Computed values

According to r2SCAN, the complex formed by H in an interstitial position and H in an interstitial position (H_i–H_i) in CaF2 (calcium fluoride) in Fm-3m (charge 0, D3d symmetry, atom: one of the defect's two H, with 1 H and 3 Ca as neighbours) has a single-atom (Einstein) wavenumber (stiffest axis, with all other atoms held) of 3244 cm-1, a single-atom (Einstein) wavenumber (middle axis, with all other atoms held) of 585 cm-1 and a single-atom (Einstein) wavenumber (softest axis, with all other atoms held) of 565 cm-1. At the r2SCAN level, the complex formed by Si-site Mg and Si-site B (Mg_Si–B_Si) in 4H-silicon carbide (4H polytype, charge -2, C1 symmetry, atom: the defect's B, with 4 C as neighbours) shows a single-atom (Einstein) wavenumber (stiffest axis, with all other atoms held) of 681 cm-1, a single-atom (Einstein) wavenumber (middle axis, with all other atoms held) of 611 cm-1 and a single-atom (Einstein) wavenumber (softest axis, with all other atoms held) of 519 cm-1.